Calculated properties

[rev-vdW-DF2//r2SCAN+rVV10] α-cristobalite SiO2(101) with 4.9 single silanols per nm², reaction O-Co(C5H5)* + H2O2 → O-Co(OOH)* + CpH (co-reactant's ligand exchange; following O-H* + CoCp2 → O-Co(C5H5)* + CpH; the grafted Co is bonded to one O and one OH of the surface), 1.63 nm² cell (remark: r2SCAN+rVV10 missed its lab check on barriers; a lower path may exist; a spin crossing wasn't calculated; the reference surface isn't in its lowest form; the reference surface relaxed to a lower form; the surface rearranged as it relaxed): activation energy from the adsorbed state = 1.45 eV, transition-state energy relative to the separated reactants = 0.01 eV, reverse barrier from the adsorbed products = 0.73 eV, max(Ej − Ei) over all states i and later states j of the reaction path, including the desorbed state = 1.77 eV